First-principles data

compound  space group  functional  result
Ca2AlF7  Pnma  r2SCAN with spin–orbit coupling  spin splitting of the valence band 0.00 meV; valence-band linear Rashba/Dresselhaus spin-splitting coefficient 0.00 eV Å; energy separation of the spin-split conduction bands 0.00 meV; conduction-band spin-splitting coefficient α 0.00 eV Å
BaTi(PO4)2  C2/m  DFT-r2SCAN  Ti NQCC (absolute value) 23.4 MHz; highest zero-field quadrupole resonance frequency of the Ti nuclei 5.02 MHz; P-site Vzz -2.58 ×10²¹ V/m²; EFG asymmetry parameter η at the P site 0.07
CaSc5Au6  Immm  DFT-r2SCAN  calculated band gap with SOC 0.00 eV
Sn6AsSe3S2  C2/m  r2SCAN+rVV10  ΔHf -0.36 eV per atom